First-principles data

When an interstitial F atom in VSi₂ (space group P6₂22) (in 1 bar HF + 1 bar H₂, provided no compound precipitates) is calculated with r2SCAN (remark: not checked against measurements), the log10 of the fluorine solubility (atoms per host atom) at 100 °C is -61.1, the log10 of the fluorine solubility (atoms per host atom) at 400 °C is -36.0 and the log10 of the fluorine solubility (atoms per host atom) at 800 °C is -24.3.